Simulation summary

compound  space group  functional  permittivity at 633 nm (ε1)  permittivity at 633 nm (ε2)
NiRhPt6  #123  r2SCAN  -21  29
BaSr2  #166  r2SCAN  -4.6  9.1
PdAu2Sn3  #167  r2SCAN  -21  24
ordered Mg0.75Zn0.25Ag3  #123  r2SCAN  -16  1.7
Sr2Ca2Ag15  #166  r2SCAN  -13  6.4
La4Rh3Ga16  #123  r2SCAN  -0.15  27
Ca3NiPt8  #166  r2SCAN  -11  21
Y6C2TeS3  C2/m  r2SCAN  5.8  4.7
CaLa3Zn4  #123  r2SCAN  -5.7  21
CrAgAl2  P4/mmm  r2SCAN  5.7  19
ScSnH  #187  r2SCAN  7.4  17
HfRuAl3  #221  r2SCAN  2.0  21
Cu2Si  #189  r2SCAN  -3.8  21
LaIr2Zn9  #141  r2SCAN  -6.5  19
Ba2Pd2Pt  #71  r2SCAN  4.4  12
MgZr3N4  #139  r2SCAN  -4.6  5.8
LaAg5Al2  #71  r2SCAN  -13  11
MgPdIn2  #63  r2SCAN  -8.3  28
K3Ag  Fm-3m  r2SCAN  -5.6  1.9
YZr2Ti2  #127  r2SCAN  1.0  28
YHf2N3  #164  r2SCAN  -9.2  1.3
Ca2PtGaO6  #14  r2SCAN  4.4  0.70
Sr4InSnN2  #38  r2SCAN+rVV10  6.4  7.0
RhS4  #14  r2SCAN+rVV10  4.3  12